{"compound": "La2CuS4", "space_group": "P21/c, monoclinic", "system": "(001) surface, S-terminated, with La beneath, from the bulk band edges", "method": "r²SCAN", "E_vac − E_VBM [eV]": 4.06}
{"compound": "wadsleyite (dimagnesium silicate)", "system": "(001) surface, terminated by a half-occupied layer of Mg2O8, with Mg beneath, from the bulk band edges", "method": "r²SCAN", "E_vac − E_VBM [eV]": 7.17}
{"compound": "Sr2GaSbO6", "space_group": "I4/m, tetragonal", "system": "(100) surface, terminated by 2 O, with Sr2GaSbO2 beneath, from the bulk band edges", "method": "r²SCAN", "E_vac − E_VBM [eV]": 7.02}
{"compound": "La5Ir2O12", "space_group": "C2/m, monoclinic", "system": "(001) surface, terminated by a half-occupied layer of Ir, with 2 O beneath, from the bulk band edges", "method": "r²SCAN", "E_vac − E_VBM [eV]": 5.30}
{"compound": "Ca3SiO", "space_group": "Imma, orthorhombic", "system": "(121) surface, terminated by 2 Ca, with Ca beneath, from the bulk band edges", "method": "HSE", "remark": "The ionisation energy lies outside the usual range, so it may be wrong", "E_vac − E_VBM [eV]": 1.72}
{"compound": "LaSb5O12", "space_group": "R-3m, rhombohedral", "system": "(01-12) surface, terminated by 2 O, with LaSb beneath, from the bulk band edges", "method": "r²SCAN", "E_vac − E_VBM [eV]": 6.94}
{"compound": "Ba6Fe8S15", "space_group": "I4/m, tetragonal", "system": "(110) surface, S-terminated, with Ba beneath, from the bulk band edges", "method": "r²SCAN", "E_vac − E_VBM [eV]": 4.36}
{"compound": "Ba3Se4I2", "space_group": "C2/c, monoclinic", "system": "(110) surface, BaI-terminated, with Se beneath, from the bulk band edges", "method": "HSE", "E_vac − E_VBM [eV]": 4.65}